{"formula": "baddeleyite-type hafnium oxide", "case": "substitutional tantalum on the hafnium site adjacent to nitrogen in an interstitial position, charge -3, spin 1/2, about C1 symmetry, nucleus: Hf with 7 O at 2.06 to 2.20 Å, 3.38 Å from the atom with the most spin", "xc": "hybrid DFT (HSE06)", "N↑ − N↓ in the atom's Voronoi cell [electrons]": 0.012, "Nd↑ − Nd↓ in the atom's PAW sphere [electrons]": 0.010}
{"formula": "diffusion of the interstitial O along the coincidence interface of B20 CoSi(001) with Ti-terminated TiN(111)", "case": "matched at 6:15 surface cells, rotated by 0°, TiN strained by 1.5% and -2.4%", "xc": "DFT (r2SCAN)", "remark": "this method missed its lab check; an idealized interface; the host has moments that may be an artifact; not relaxed in its magnetic state; r2SCAN probably overstates its magnetism; the interface was relaxed in a higher electronic state", "barrier height for diffusive migration along [100] [eV]": 1.82, "barrier height for diffusive migration along [010] [eV]": 2.14, "lowest-direction migration energy relative to bulk [eV]": 0.71, "migration barrier in the easiest direction minus the bulk's, plus the segregation energy [eV]": -3.30}
{"formula": "hydroxylated (0001) surface of α-Al₂O₃ with a bridging OH density of 15.3 nm⁻²", "case": "C atom (in C4FeO4; bonded to O and Fe; C-O 1.15 Å, C-Fe 1.79 Å; one of 2 alike) of the adsorbed product of the step Fe(CO)5 → Fe(CO)4* + CO, coverage 0.73 per nm²", "xc": "r²SCAN+rVV10", "remark": "the product may have lower forms", "height relative to the topmost heavy atom of the surface before adsorption [Å]": 2.4}
{"formula": "short-circuited TaN(111)/HfO₂(001)/TaN(111) capacitor with a polar Pca2_1 film and N-terminated electrodes", "case": "8 cation planes thick, rock-salt TaN strained to fit the film, abrupt single-domain model, polarization counted from cubic fluorite", "xc": "PBEsol on r²SCAN+rVV10 geometries", "remark": "the same calculation in r2SCAN+rVV10 missed its lab check; an electrode reconstructed; includes any change in the interface's bonding", "Φn(P away from electrode) − Φn(P toward electrode) [eV]": -1.92}
{"formula": "gas-phase protonolysis AlH(CH₃)₂ + CH₃C(O)OH → AlH(CH₃C(O)O)(CH₃) + CH₄", "xc": "transition-state theory with Eckart tunneling on ωB97M-V//ωB97X-D3(BJ)", "remark": "this method missed its lab check on rates; in ωB97M-V at 300 °C it's limited by collisions, so only an upper bound; overstated, as the saddle lies below the reactants", "log₁₀ of the rate coefficient in cm³ molecule⁻¹ s⁻¹ at 100 °C in the high-pressure limit": -9.4, "log₁₀ of the rate coefficient in cm³ molecule⁻¹ s⁻¹ at 200 °C in the high-pressure limit": -9.3, "log₁₀ of the rate coefficient in cm³ molecule⁻¹ s⁻¹ at 300 °C in the high-pressure limit": -9.3, "log₁₀ of the rate coefficient in cm³ molecule⁻¹ s⁻¹ at 400 °C in the high-pressure limit": -9.5}
{"formula": "P21/c monoclinic phase of HfO₂ with Ho dopants at 6.25% of cation sites and charge-neutralizing O vacancies at 1.56% of sites", "case": "stress-free, one quasi-random Hf30Ho2O63 cell", "xc": "HSE06 on r²SCAN+rVV10 geometries", "remark": "not checked against measurements", "total energy difference with respect to the polar Pca2_1 polymorph [meV per formula unit]": -62.3}
{"formula": "aqueous Si(OSiH₃)₂(OH)-OH + H₂F₃⁻ reaction (Si–O cleavage, SiO₂ cluster model)", "case": "3 further explicit waters, etchant at 1 mol/L, associative path", "xc": "LC-ωPBE-D3(BJ)/SMD//B3LYP-D4", "remark": "this method missed its lab check", "Gibbs free energy of activation ΔG‡ at 25 °C for the greatest climb from the reactants or any previously reached minimum [kJ mol⁻¹]": 57.4, "lg(k/s⁻¹) per bond from Eyring theory at 25 °C and c(etchant) = 1 mol/L": 2.7}
{"formula": "a-GaZnO (Ga:Zn = 1:5)", "case": "O atom (neighbours Zn at 1.82 Å (which has 3 O), Zn at 2.00 Å (4 O), Zn at 2.06 Å (4 O), Zn at 2.16 Å (4 O); 2.46 Å from the defect) at an O vacancy (charge +2; the missing O was bonded to 4 Zn; nearest metals Zn at 2.1 Å, Zn at 2.3 Å, Zn at 2.3 Å, Zn at 2.4 Å and Zn at 2.9 Å), 1 eV broadening, energy scale calibrated to ZnO's measured peak", "xc": "r²SCAN with half a core hole", "remark": "such values missed their lab check; a learned potential made the glass", "O K-edge onset energy (σ = 0.25 Mb) [eV]": 531.23, "O K-edge XAS centroid (528–548 eV) [eV]": 538.79, "oxygen K-edge absorption peak energy (1st of 4 peaks) [eV]": 533.4, "energy of the 2nd of 4 peaks in the O K-edge XANES [eV]": 537.2, "position of the 3rd of 4 oxygen K-edge X-ray absorption peaks [eV]": 541.5, "location of the 4th of 4 maxima in the O K-edge absorption cross-section [eV]": 545.0}
{"formula": "a-GaZnO (Ga:Zn = 1:2)", "case": "Zn atom (bonded to 4 O; 3.39 Å from the defect) at an O vacancy holding one H (charge -1; as H on metal; the missing O was bonded to 1 Ga and 2 Zn; nearest metals Zn at 1.4 Å, Ga at 1.6 Å, Zn at 2.3 Å, Zn at 3.2 Å and Zn at 3.3 Å)", "xc": "LAK on r²SCAN geometries", "remark": "such values missed their lab check; a learned potential made the glass; metals trap two of the electrons, and in HSE06 such forms are almost never as stable as charge +1", "QCC C_Q for Zn-67 [MHz]": 39.8}
{"formula": "the aqueous cleavage of the Mo-O bond of MoO2(OH)-OMoO2OH (a cluster model of MoO3) by water", "case": "no further explicit waters, etchant at 1 mol/L, hydrolysis", "xc": "r²SCAN-D4/SMD//B3LYP-D4", "remark": "this method missed its lab check; the metal has fewer neighbors than in many solids, so may react far more easily than its film; the metal may hold too few waters; ωB97M-V's barriers on metals are below measured ones; forms with a further bridge, which can be much lower, were left out", "Gibbs free energy of activation ΔG‡ at 25 °C for the greatest climb from the reactants or any previously reached minimum [kJ mol⁻¹]": 31.4, "base-10 logarithm of the per-bond Eyring rate (s⁻¹) in neat water at 25 °C": 7.3}
{"formula": "lone niobium atom on a free-standing one-layer 1T-SnS₂ membrane with two S vacancies, one in each face and as near each other as possible", "xc": "RPBE on r²SCAN+rVV10 geometries", "remark": "not checked against measurements; a trap on the path costs more to leave", "trans-sheet penetration energy barrier measured from the as-landed position [eV]": 1.19}
{"formula": "interstitial H in amorphous Sn-Zn oxide (Sn:Zn = 1:2)", "xc": "hybrid DFT (HSE06)", "remark": "a learned potential made the glass; not checked against measurements; some of its traps are shallow in r2SCAN, and may ionise in a larger cell", "standard deviation over sites of the energy difference ΔE (hydroxyl adjacent to two trapped electrons minus hydride) at charge -1 [eV]": 0.33}
{"formula": "beta-silicon nitride", "case": "substitutional carbon on the silicon site adjacent to substitutional germanium on the silicon site, charge +1, spin 1/2, about C1 symmetry, nucleus: Si with 4 N at 1.72 to 1.73 Å, 1.72 Å from the atom with the most spin", "xc": "hybrid DFT (HSE06)", "N↑ − N↓ in the atom's Voronoi cell [electrons]": 0.011, "spin-up minus spin-down s occupation in the atom's PAW sphere [electrons]": -0.003, "PAW-sphere p spin population of the atom [electrons]": -0.006, "Nd↑ − Nd↓ in the atom's PAW sphere [electrons]": 0.010}
{"formula": "α-quartz SiO2(10-10) with 7.6 vicinal silanols per nm², after replacing 0.8 OH per nm² by F", "case": "reaction OH(surface) + 1/2 F2(g) → F(surface) + 1/2 O2(g) + 1/2 H2(g), 1.31 nm² cell", "xc": "r²SCAN+rVV10", "remark": "not checked against measurements", "ΔEr averaged over coverage from 0 to this value [eV]": -0.50}
{"formula": "adjacent Zr-on-Mo and O-on-S substitution pair in suspended monolayer 2H-MoS₂", "xc": "r²SCAN+rVV10", "remark": "not checked against measurements", "formation energy when neutral (from hcp Zr, O2 gas, bcc Mo and α-S) [eV]": -2.34}
{"formula": "the reaction Hf(N(CH3)2)Cp(NH)* → HfCp(NH)* + N(CH3)2* on Hf/N-terminated HfN(100)", "xc": "r²SCAN+rVV10//rev-vdW-DF2", "remark": "the same calculation in rev-vdW-DF2 missed its lab check", "barrier height from the adsorbed reactant to the transition state [eV]": 1.33}
{"formula": "aluminum (Al)", "sg": "Fm3̄m", "case": "Pd solute substituting for Al at the 60° dislocation with Burgers vector 1/2⟨110⟩, Burgers vector 1/2⟨110⟩, line along ⟨110⟩, glide plane (111), one defect per 8.5 Å of line", "xc": "DFT-PBEsol", "shortest interatomic distance to Pd at the core [Å]": 2.65, "Löwdin charge on Pd at the dislocation core [e]": 0.50, "separation between the most favourable binding site and the centre of the dislocation core [Å]": 2.8, "ΔV/V (Voronoi) of its most favorable site in the clean core [%]": -2.3}
{"formula": "SiH(NMe2)3 adsorbed on fluorinated rutile TiO2(110), with 5.2 terminal F and 5.2 bridging F per nm²", "case": "coverage 0.87 per nm², intact", "xc": "r²SCAN+rVV10", "remark": "the gap nearly closes, so it's sensitive to the cell and method; the surface is metastable, as it has a lower form; at best metastable, as a reacted form is lower in r2SCAN+rVV10", "adsorbate charge state from Bader charge analysis (net charge, electron gain negative) [e]": 0.67, "vacuum level shift ΔE_vac due to adsorption [eV]": -2.23, "modulus of the adsorbate's Hirshfeld-projected spin magnetic moment [Bohr magnetons]": 0.63}
{"formula": "a-GaZnO (Ga:Zn = 5:1)", "case": "O atom (bonded to 1 Ga and 2 Zn; 3.44 Å from the defect) at interstitial H (charge -1; as H on metal; nearest metals Ga at 1.7 Å, Ga at 1.8 Å, Ga at 2.8 Å, Ga at 3.0 Å and Ga at 3.6 Å)", "xc": "DFT (r2SCAN)", "remark": "such values missed their lab check; a learned potential made the glass; usually not the lowest form at this charge; includes a lasting rearrangement of the glass", "¹⁷O QCC (C_Q) [MHz]": 4.70, "quadrupole asymmetry parameter η": 0.65}
{"formula": "CH3CH2O adsorbed on Rh(111) precovered with 9.9 F per nm²", "case": "1.01 nm² cell", "xc": "rev-vdW-DF2", "sum of net atomic Bader charges over the adsorbate [e]": -0.18, "adsorption-induced work function shift Δφ [eV]": -0.88, "largest harmonic frequency of the adsorbed species [cm⁻¹]": 3048}
{"formula": "free-standing rutile (P42/mnm) SnO₂(110) slab with 6 cation layers", "case": "2×1 cell, bare, doped with 2 In for Sn and 1 O vacancy per 43 Å² cell, dopants in the outermost cation layer", "xc": "r²SCAN+rVV10", "remark": "not checked against measurements", "solution energy (taking up bixbyite In2O3 and giving off rutile SnO2) [eV per In]": 0.027, "doping-induced change in the vacuum level difference (dopant-side surface minus opposite surface) [eV]": -0.83}
{"formula": "bond scission in SiH₃SiHSiH₃* to give SiH₃SiH* and SiH₃* on NiSi(010) with a mixed Ni–Si termination (axis convention b < a < c)", "xc": "harmonic transition-state theory on RPBE//rev-vdW-DF2", "remark": "a pose with a barely broken bond is lower; the surface itself rearranges", "log10 of the site-normalized backward rate constant in s⁻¹ at unit coverages, 300 °C": 6.7}
{"formula": "wurtzite AlN", "sg": "P63mc", "case": "Mg on Al's site next to Zn on Al's site, charge +1, spin 3/2, about C1 symmetry, nucleus: N with 2 Al at 1.87 Å, 1 Zn at 2.00 Å and 1 Mg at 2.04 Å, 3.31 Å from the atom with the most spin", "xc": "hybrid DFT (HSE06)", "remark": "the ground state is unsure", "PAW-sphere p spin population of the atom [electrons]": 0.372}
{"formula": "bare InAs(110)", "case": "etch step CH2F2(g) → CH2F (on 1 As) + F (on 1 In) (CH2F2 breaking its C-F bond), 1.57 nm² cell", "xc": "r²SCAN+rVV10", "fluorine–carbon separation in the transition state for the bond that breaks [Å]": 1.91, "lower bound for the imaginary wavenumber at the transition state [cm⁻¹]": 463}
{"formula": "HfZrO4", "sg": "Pc", "case": "W on Hf's site next to interstitial H, net spin 2 μB at charge -1 and 1 μB at charge -2, in a metastable form at charge -1", "xc": "DD-r²SCAN", "remark": "from an extrapolated curve; such barriers missed their lab check, and real ones can be far lower", "classical electron-capture energy barrier from the crossing of the configuration-coordinate curves, initial charge -1 [eV]": 0.00}
{"formula": "the reaction Ta(CH3)3(NH2)Cl2* + H* → Ta(CH3)2(NH2)Cl2* + CH4* on N-terminated ε-TaN(10-11)", "xc": "r²SCAN+rVV10//rev-vdW-DF2", "remark": "this method puts whole depositions too far uphill; a bond is so stretched that an adsorbate may be little more than its pieces; a pose with a barely broken bond is lower", "energy of reaction with all species adsorbed separately [eV]": -1.41}
{"formula": "monoclinic zirconia", "case": "substitutional fluorine on the oxygen site adjacent to substitutional silicon on the zirconium site, charge 0, spin 1/2, on the O site with 4 Zr at a mean 2.21 Å, about C1 symmetry, nucleus: Si with 3 O at 1.66 to 1.68 Å, part of the defect and with the most spin", "xc": "hybrid DFT (HSE06)", "remark": "this charge is never the stable one; the isotropic part lacks core polarization", "smallest-magnitude principal value of the ²⁹Si hyperfine tensor [MHz]": -1521, "²⁹Si A-tensor principal component of second-largest magnitude [MHz]": -1522, "silicon-29 hyperfine interaction along the principal axis of strongest coupling [MHz]": -1705}
{"formula": "B1 magnesium oxide", "case": "substitutional scandium on the magnesium site adjacent to the magnesium vacancy, in its lowest form at each charge", "xc": "DD-r²SCAN", "remark": "not checked against measurements", "trace of the relaxation volume tensor for q = -1, EF at the VBM [Å3]": 5.8, "relaxation volume in charge state -1 with the Fermi level at the conduction band minimum [Å3]": -4.6, "lower bound over defect orientations of the formation energy change per unit tensile biaxial strain in the (001) plane, charge -1, Fermi level at VBM [meV/%]": -97, "maximum dE_f/dε over defect orientations for biaxial tensile strain in the (001) plane, q = -1, EF at the VBM [meV/%]": -79, "strain derivative of the defect formation energy for uniaxial stress along [110] (tensile strain positive), charge state -1, EF at the VBM, minimum over defect orientations [meV/%]": -45, "max. dE_f/dε over orientations (uniaxial stress ∥ [110], tensile ε > 0, q = -1, EF = E_VBM) [meV/%]": -30}
{"formula": "otherwise clean Ge(111)-2×2 with adatoms", "case": "reaction F* + H* → HF(g) (recombinative desorption) at an adatom and the nearest rest atom (Ge-F and Ge-H), 1.66 nm² cell", "xc": "rev-vdW-DF2//r²SCAN+rVV10", "remark": "not checked against measurements", "reaction energy with products at infinite separation [eV]": 0.87, "E_rxn, adsorbed final state, no desorption [eV]": 0.61, "desorption energy of the gaseous product [eV]": 0.26}
{"formula": "reaction Ir(C2H4)2(Cp)* → Ir(cyclo[CCHCHCHCH])(C2H4)2* + H* on Ir(111) precovered with 5.6 CO per nm²", "case": "1.61 nm² cell", "xc": "r²SCAN+rVV10//rev-vdW-DF2", "remark": "the same calculation in rev-vdW-DF2 missed its lab check on clean surfaces' barriers", "barrier height from the adsorbed reactant to the transition state [eV]": 0.37}
{"formula": "initially clean Ag(111) after adsorption of 3.5 N atoms per nm²", "case": "reaction N(g) → N(surface), 0.86 nm² cell", "xc": "RPBE//r²SCAN+rVV10", "remark": "r2SCAN+rVV10 missed its lab check; a rebuilt layer, which a real surface needn't reach", "ΔEr averaged over coverage from 0 to this value [eV]": -1.84}
{"formula": "hydroxylated rutile SnO2(110), with 4.7 terminal OH and 4.7 bridging OH per nm²", "case": "S atom (in SH; bonded to H, and to Sn of the surface; accepting 2 H bonds from O, donating an H bond to O) of the adsorbed product of the step OH* + H2S → SH* + H2O, coverage 0.78 per nm²", "xc": "r²SCAN+rVV10", "remark": "the product may have lower forms", "bond length d(S-H) [Å]": 1.35, "bond length between adsorbate S and surface Sn [Å]": 2.47, "minimum H···A hydrogen-bond distance with this atom as acceptor A and O as donor [Å]": 2.19, "H-to-acceptor separation in the H bond donated to oxygen [Å]": 2.11, "height relative to the topmost heavy atom of the surface before adsorption [Å]": 0.6}